DFT results

Compound, Symmetry, System, Functional, Remark, Result
Pb2ZrRuO6, I4/m, -, MACE-MPA-0 (machine-learned potential), -, volume per atom 13.7 Å^3/atom
WMoSi4, I41/amd, "(001) surface, 7.8 Å film", PBEsol, -, N(E) within ~0.2 eV of E_F 0.503 states/eV per atom
Ca₂TiSnO₆, R3, -, PBEsol+U, -, volume per atom 12.9 Å^3/atom
AgInSn, Cm, "(010) surface, 4.3 Å film", PBEsol, doubtful, N(E) within ~0.2 eV of E_F 0.581 states/eV per atom